Computed values

| Crystal | Space group | Method | Volume [Å^3/atom] |
|---|---|---|---|
| Pt7Ag9Ga2 | P3m1 | DFT (r2SCAN) | 16.8 |
| RbGaPo2 | C2/c, #15 | hybrid DFT (HSE06) | 41.4 |